Calculated properties

GGA-PBEsol predicts that the (010) face of CuCdVO4 [Cmcm, orthorhombic] has an ionization potential (IP) of 5.73 eV.
r2SCAN+rVV10 predicts that the (100) face of BaAl2Te4 [P4/nbm, tetragonal] has an ionization potential (IP) of 5.76 eV.
r²SCAN gives the (0001) face of NiGeTeO6 [P312, trigonal] an ionization potential (IP) of 6.83 eV.
r2SCAN+U+rVV10 gives the (01-12) face of Ti2V4O9 [P-3c1, trigonal] an ionization potential (IP) of 4.10 eV.
r2SCAN+U+rVV10 predicts that the (10-11) face of Ti2SnO6 [P-31m, trigonal] has an ionization potential (IP) of 7.61 eV.
r2SCAN+rVV10 gives the (100) face of MgGe2B2O8 [P-1, triclinic] an ionization potential (IP) of 8.04 eV.
r²SCAN gives the (001) face of BaAg2SiS4 [I-42m, tetragonal] an ionization potential (IP) of 5.27 eV.
r2SCAN+rVV10 gives the (010) face of CsLuZnSe3 [Cmcm, orthorhombic] an ionization potential (IP) of 2.78 eV.
r²SCAN gives the (101) surface of Sr3In2O6 [I4/mmm] an ionization potential (IP) of 4.68 eV.
r²SCAN gives the (100) face of CsTlO [C2/m, monoclinic] an ionization potential (IP) of 3.37 eV.
r²SCAN predicts that the (0001) face of LiGdS2 [R-3m, rhombohedral] has an ionization potential (IP) of 4.90 eV.
r²SCAN gives the (11-1) face of Mg18Zn8FeO27 [C2/m, monoclinic] an ionization potential (IP) of 2.51 eV.
r²SCAN gives the (102) face of AgMg2AlSe4 [I-42m, tetragonal] an ionization potential (IP) of 5.86 eV.
r2SCAN+rVV10 gives the (0001) face of NaRhSe2 [R-3m, rhombohedral] an ionization potential (IP) of 2.32 eV.
r²SCAN gives the (010) face of CdGeN2 [Pmc21, orthorhombic] an ionization potential (IP) of 4.68 eV.
r²SCAN gives the (100) face of Mg26HgSe27 [Fm-3m, cubic] an ionization potential (IP) of 5.36 eV.
r2SCAN+rVV10 gives the (001) face of Cu2CdGeS4 [I-42m, tetragonal] an ionization potential (IP) of 5.13 eV.
r²SCAN predicts that the (102) surface of CuCd2GaS4 [I-42m] has an ionization potential (IP) of 5.31 eV.
r²SCAN predicts that the (10-10) surface of LuYO3 [P63/mmc] has an ionization potential (IP) of 5.44 eV.
r2SCAN+U gives the (010) surface of TiSnO4 [Cmmm] an ionization potential (IP) of 7.44 eV.
r2SCAN+rVV10 predicts that the (0001) face of TeSe2 [R-3m, rhombohedral] has an ionization potential (IP) of 5.70 eV.
r²SCAN predicts that the (112) face of Sr3SnCl8 [I4/mmm, tetragonal] has an ionization potential (IP) of 7.08 eV.
r2SCAN+rVV10 gives the (110) face of half-Heusler ScRhTe an ionization potential (IP) of 3.64 eV.
r²SCAN gives the (01-11) face of MnSnTeO6 [P321, trigonal] an ionization potential (IP) of 5.79 eV.